First-principles data

PBE+U gives Ni2O5S (I4_1/amd, #141) a density of 4.16 g/cm³.
r2SCAN+rVV10 gives SnGeTe2 (Pm, #6) a density of 6.15 g/cm³ and a cohesive energy of 3.28 eV/atom.